DD-PBE0 on HSE06 geometries gives a substitutional Cu impurity at the Zn site in wurtzite zinc oxide in #186 (charge +1, spin 1, about C1 symmetry, nucleus: Cu with 4 O at 1.88 to 1.91 Å, part of the defect and with the most spin) (remark: transition-metal guests' couplings missed their lab check; much of the isotropic part may be the PAW potential's error; the orbital term is left out, and may be large) an isotropic ⁶³Cu hyperfine coupling a of -275 MHz.

HSE06+rVV10 on r²SCAN+rVV10 geometries predicts that one Na atom on free-standing pristine monolayer 1H-MoS2, at 2% biaxial tension (remark: not checked against measurements) has a barrier to pass through the sheet from where it lands of 6.54 eV.

scalar-relativistic r²SCAN predicts that an isolated pair of neutral Lu and Bi atoms (lowest electronic state found, spin-unrestricted) has a net number of unpaired spins (1 Å apart) of 2, a net number of unpaired spins (1.1 Å apart) of 2, a net number of unpaired spins (1.2 Å apart) of 2, a net number of unpaired spins (1.3 Å apart) of 2, a net number of unpaired spins (1.4 Å apart) of 2 and a net number of unpaired spins (1.5 Å apart) of 0.00.

PW6B95-D3(BJ)//ωB97X-D3(BJ) predicts that the initial complex formed between Al(CH3)3 and H2O2 in the gas phase before protolytic cleavage to Al(CH3)2(OOH) and CH4 (2S+1 = 1) (remark: not checked against measurements) has an enthalpy at 298 K relative to the separated reactants of -61.2 kJ/mol.